compound & space group & case & functional & remark & surface energy [J/m2] \\
\hline
InPaRu2 & Fm-3m, No. 225 & (111) face & r2SCAN+rVV10 & - & 1.59 \\
CaBe2Ge2-type Ir2Si2Tb & - & (112) face & r²SCAN & - & 1.76 \\
CuO12Pd7 & P2/m, No. 10 & (100) face & r²SCAN & - & 0.96 \\
P7Pt9Sr5 & P-6, No. 174 & (12-31) face & r2SCAN+rVV10 & - & 1.02 \\
Al4Fe3Mn & I4/mmm, No. 139 & (110) face & r²SCAN & - & 1.74 \\
HfOs2Sn & Fm-3m, No. 225 & (210) face & r2SCAN+rVV10 & - & 3.00 \\
CeO4Th & P-3m1, No. 164 & (10-12) face & r²SCAN & - & 0.97 \\
Al5Re3Sm4 & P21, No. 4 & (011) face & r²SCAN & - & 1.34 \\
Na2ZnGeTe4 & I-4 & (301) surface & r²SCAN & perhaps lowered by a distortion & 0.26 \\
La5O12Sc3 & P-1, No. 2 & (1-21) face & r²SCAN & - & 0.90 \\
BaAu2O2 & I41/amd & (100) surface & r²SCAN & - & 0.64 \\
B3ReTi & Cmcm, No. 63 & (111) face & PBEsol & - & 2.74 \\
CuGaNi2Zn2 & P4/mmm, No. 123 & (111) face, NSP calculation & r²SCAN & - & 1.53 \\
thortveitite-type O7Si2Y2 & - & (111) face & r²SCAN & - & 1.34 \\
cubic CrN & - & (311) face & r2SCAN+rVV10 & - & 3.11 \\
Cr4Mo4Re4Si23 & C2, No. 5 & (26-1) face, NSP calculation & r²SCAN & may be polar & 2.13 \\